Simulation summary

According to HSE06, a silicon substitutional on hafnium in ferroelectric orthorhombic hafnium oxide (charge -1, spin 1/2, about C1 symmetry, nucleus: Hf with 7 O at 2.10 to 2.25 Å, 3.28 Å from the atom with the most spin) (remark: the electron may be partly the host's own; the isotropic part lacks core polarization) has an isotropic ¹⁷⁷Hf hyperfine coupling a of 10.8 MHz and an axial ¹⁷⁷Hf hyperfine coupling b (A∥ = a + 2b) of 0.79 MHz.